First-principles data

- gas-phase dissociative electron attachment e⁻ + RhCp(PMe3) → Rh(PMe3)⁻ + Cp: r2SCAN-D4//ωB97X-D3(BJ) (remark: not checked against measurements; a ground state's spin is unsure) thermodynamic threshold energy at 0 K 2.59 eV
- corundum (alumina), C interstitial, M<sub>tot</sub> = 0 μ_B at q = +2, M<sub>tot</sub> = 1 μ_B at q = +1, metastable state at q = +2: HSE (remark: the same atoms are lower as another defect; one charge is never the lowest (negative U); from an extrapolated curve; such barriers missed their lab check, and real ones can be far lower) classical electron capture barrier at charge +2 from the configuration coordinate diagram 0.07 eV
- an adlayer of atomic Cl on Si-terminated NiSi2(111), 1.15 nm² cell: optB88-vdW//rev-vdW-DF2 (remark: not checked against measurements; the surface itself rearranges) E<sub>f</sub> per adsorbate at 8.7 nm⁻² (average, referenced to Cl<sub>2</sub>(g)) -1.93 eV, E<sub>f</sub> per adsorbate at 9.5 nm⁻² (average, referenced to Cl<sub>2</sub>(g)) -1.84 eV, E<sub>f</sub> per adsorbate at 11.3 nm⁻² (average, referenced to Cl<sub>2</sub>(g)) -1.69 eV
- amorphous InGaZnO4, reaction In-O + H2O → In-OH + H-O of one molecule with one In-O bond, at one 2.13 Å bond picked for a low transition state, with the attacked In bonded to 5 O, and the leaving O to 1 Ga and 2 In at angles of 94° and 120° to the bond: r2SCAN+rVV10 (remark: a learned potential made the glass; the attacked bond doesn't fully break) ZPE of the transition state minus that of the free gas and the empty glass 0.01 eV
- silicon, Se–vacancy pair, charge +1, spin 1/2, about Cs symmetry, nucleus: Si with 4 Si at 2.34 to 2.38 Å, 5.92 Å from the atom with the most spin, mean of 2 alike: HSE Voronoi spin population of the atom 0.024 electrons, s contribution to the site's PAW-sphere spin magnetisation 0.002 electrons, integrated p spin density inside the atomic PAW sphere 0.010 electrons
- Co(cyclo[CCHCHCHCH])(CO)2 adsorbed on Co(0001): RPBE//rev-vdW-DF2 (remark: the same calculation in rev-vdW-DF2 missed its lab check; some starts fell apart, so it may be short-lived) formation energy relative to Co(s), CH<sub>4</sub>(g), H<sub>2</sub>O(g) and H<sub>2</sub>(g) 10.86 eV
- V_O in a-In-Ga-Zn-O (In:Ga:Zn = 1:4:1), N = 174 atoms, sample 8: HSE06 (relaxed in HSE06) + transition-state theory with r2SCAN prefactors (remark: a learned potential made the glass; not checked against measurements) log₁₀(D / cm² s⁻¹) at 100 °C for E<sub>F</sub> = E<sub>CBM</sub>, including trapping at q = 0 -21.6, log₁₀(D / cm² s⁻¹) at 200 °C for E<sub>F</sub> = E<sub>CBM</sub>, including trapping at q = 0 -17.1, log₁₀(D / cm² s⁻¹) at 300 °C for E<sub>F</sub> = E<sub>CBM</sub>, including trapping at q = 0 -14.2, log₁₀(D / cm² s⁻¹) at 400 °C for E<sub>F</sub> = E<sub>CBM</sub>, including trapping at q = 0 -12.0
- CH<sub>4</sub>* → CH<sub>3</sub>* + H* on Rh(111): RPBE//rev-vdW-DF2 (remark: the reactant is unbound in this method, so this means little) barrier height from the adsorbed reactant to the transition state 0.92 eV
- one N atom replacing one O atom in amorphous In-Ga-Zn oxide (In:Ga:Zn atomic ratio 1:3:2), O site, first coordination shell in the undefected structure: 2 Ga (1.86, 1.89 Å) + 1 In (2.19 Å): DD-PBE0 (remark: a learned potential made the glass; not checked against measurements, and a related check on crystals missed; one site in one model) reaction energy for filling the oxygen vacancy with ½N<sub>2</sub> (charge state 0 → -1, Fermi level at the CBM, negative if favorable) -1.15 eV, reaction energy for filling the oxygen vacancy with ½N<sub>2</sub> (charge state +2 → -1, Fermi level at the CBM, negative if favorable) -3.06 eV
- aluminum nitride [P6<sub>3</sub>mc, no. 186], ordered alloy formed by replacing 1 out of every 4 Al atoms with Ga, WZ structure, P3m1 Al<sub>3</sub>GaN<sub>4</sub> cell, charge state q = 0, Ga substituted on whole (0001) planes, tension ∥ [0001], other σ<sub>ij</sub> = 0: r²SCAN lateral strain normal to both the tensile axis and [2-1-10] at 1% elongation -0.2 %, lateral strain normal to both the tensile axis and [2-1-10] at 2.5% elongation -0.4 %, lateral strain normal to both the tensile axis and [2-1-10] at 5% elongation -0.8 %, lateral strain normal to both the tensile axis and [2-1-10] at 7.5% elongation -1.0 %, lateral strain normal to both the tensile axis and [2-1-10] at 10% elongation -1.2 %, lateral strain normal to both the tensile axis and [2-1-10] at 12.5% elongation -1.3 %
- H<sub>2</sub> on the bare NiAl(110) surface, adsorbed without dissociation, 1.08/nm²: r2SCAN+rVV10 total Bader charge summed over the adsorbate atoms, net of nuclear charge -0.06 e, work function shift upon adsorption -0.26 eV
- amorphous indium gallium zinc oxide with an atomic ratio of In:Ga:Zn = 2:1:1, Ga atom (neighbours O at 1.83, 1.87 and 1.95 Å; H at 1.53 Å; nearest metal Zn at 2.78 Å; 1.53 Å from the defect) at an O vacancy holding one H (charge -1; as H on metal; the missing O was bonded to 1 Ga and 2 Zn; nearest metals Zn at 1.6 Å, Ga at 1.6 Å, Zn at 2.2 Å, Zn at 2.6 Å and In at 3.3 Å): r²SCAN (remark: such values missed their lab check; a learned potential made the glass; the structure isn't a minimum in HSE06; it may ionize in a larger cell; metals trap two of the electrons, and in HSE06 such forms are almost never as stable as charge +1; the sign means little, as η is near 1) ⁷¹Ga quadrupolar coupling constant C_Q 27.8 MHz, electric field gradient asymmetry parameter 0.97
- elementary step RuOF* → RuO* + F* on O-covered Ru(0001) with 7.9 preadsorbed O atoms per nm², 1.02 nm² surface supercell: optB88-vdW//rev-vdW-DF2 (remark: the same calculation in rev-vdW-DF2 missed its lab check on clean surfaces' barriers; the barrier may be too high, as the path starts above the reactants' lowest state) barrier height from the adsorbed reactant to the transition state 1.25 eV, reverse activation barrier from the separately adsorbed products 0.25 eV, transition-state energy relative to that on the clean surface, both referenced to the gas phase 1.65 eV
- copper [Fm-3m, no. 225], substitutional Al-Mn pair (both on Cu sites), cell with 108 lattice sites, actual separation 4.40 Å, nominal site separation 4.37 Å, 2 mutual host neighbours: r²SCAN nearest Mn–Cu separation 2.55 Å, distance of the manganese atom from its nominal lattice position 0.01 Å
- Si<sub>0.5</sub>Ge<sub>0.5</sub>(100)-(2×1), with one H on each dimer atom, etch step H2O2(g) → H2O (near the surface, with no covalent bond to it) + O (on its neighbour Si and a further Si), with the surface's Si-Si parted (the first reaction of H2O2 near the Ge-Si back bond of (*Si)2(*SiH)GeH), at a site where one Si atom starts bonded to Si at 2.35, Ge at 2.38, Ge at 2.40, Ge at 2.41 Å, 1.22 nm² cell: HSE06-D3(BJ)//r2SCAN+rVV10 with a ωB97M-V cluster correction (remark: not checked against measurements; one random arrangement of the alloy) E<sub>ads</sub> before reaction (negative = bound) -0.26 eV, reaction energy ΔE<sub>r</sub> from the isolated reactants to the product -5.20 eV
- gold, diffusion of Au-site Pt via Au vacancies, path: the lowest for long-range travel: RPBE diffusion energy barrier 1.01 eV
- Si-doped monoclinic HfO<sub>2</sub> (P21/c) with 12.5% of cation sites substituted, σ = 0, single SQS configuration, Hf<sub>28</sub>Si<sub>4</sub>O<sub>64</sub>: HSE06 on r2SCAN+rVV10 geometries (remark: not checked against measurements; the monoclinic phase is strongly distorted) calculated bandgap energy (counting any defect levels) 5.9 eV
- gaseous Pd(CO)4, name: tetracarbonylpalladium: ωB97X-D3(BJ) Hirshfeld charge on Pd 0.41 e, charge per CO ligand (Hirshfeld) -0.10 e
- atomic Ni adsorbed on Ni/Si-terminated NiSi(111) precovered with 13.0 Si per nm², 1.16 nm² cell: optB88-vdW//rev-vdW-DF2 (remark: the same calculation in rev-vdW-DF2 missed its lab check on clean surfaces) formation energy relative to Ni(s) -0.33 eV, ΔE<sub>ads</sub> relative to the clean surface (positive = weaker adsorption) 0.15 eV
- silanol-terminated SiO<sub>2</sub>(101) in the α-cristobalite structure, α<sub>OH</sub> = 4.9 OH/nm² (single silanols only), reaction O-WF5* + SiH4 → O-WHF4* + SiH3F (ligand swap with a co-reactant; following O-H* + WF6 → O-WF5* + HF; the grafted W is bonded to one O of the surface), surface cell area 1.63 nm²: RPBE//r2SCAN+rVV10 (remark: not checked against measurements) E<sub>ads</sub> before reaction (negative = bound) 0.18 eV, net reaction energy including product desorption, from separated reactants to separated products 0.45 eV, energy of the separated products relative to the separated reactants, at the best site found 0.92 eV, reaction energy to the adsorbed product state, referenced to the separated reactants, before desorption 0.84 eV, energy needed to release the adsorbed product into the gas phase -0.39 eV
- clean Mo(110), C atom (in CH3Al; bonded to 3 H and Al) of reacted AlHMe2 (split into CH3Al (on Mo), H (on Mo) and CH3 (on Mo)), surface coverage 0.89 nm⁻²: r2SCAN ΔSCF on r2SCAN+rVV10 geometries (remark: not checked against measurements; other products may be lower) initial-state part of the C 1s shift (relative to C bonded to 3 H and Al in gaseous AlHMe2, after adding the adsorbate-free surface's work function) 0.43 eV
- La1 Pd1 Sb2 [P4/nmm, no. 129], r2SCAN-relaxed structure: PBEsol + Boltzmann transport with a constant relaxation time (remark: the same calculation in r2SCAN missed its lab check on Hall coefficients for a constant mean free path; without dispersion, so weakly bound layers or chains may lie too far apart; the mean Hall coefficient's sign depends on the scattering that is assumed; so anisotropic that a polycrystal's value can lie far from the mean) initial slope dρ_H/dB of the ordinary Hall resistivity for B ∥ a at 295 K (negative if electron-like) -3.52 ×10⁻¹⁰ m³/C, low-field ordinary Hall coefficient R<sub>H</sub> at 295 K for B ∥ c -1.49 ×10⁻¹⁰ m³/C, orientation-averaged normal Hall coefficient at 295 K (low field, negative for n-type conduction) -2.84 ×10⁻¹⁰ m³/C
- amorphous HfO2 with 6.7 OH per nm², dichlorobis(cyclopentadienyl)hafnium adsorbed on a full inhibitor layer of butanethiol (bound by BuSH + OH* → C4H9S* + H2O; 3.3 per nm²), less one molecule per cell,, 1.19 nm² cell: ωB97M-V//r2SCAN+rVV10 (remark: not checked against measurements; one patch of a glass that a learned potential made) non-dissociative adsorption energy (negative if bound) -0.95 eV
- the reaction AlHI* → AlH* + I* on Al-terminated θ-CuAl2(001): rev-vdW-DF2 (remark: this method missed its lab check) barrier height from the adsorbed reactant to the transition state 0.16 eV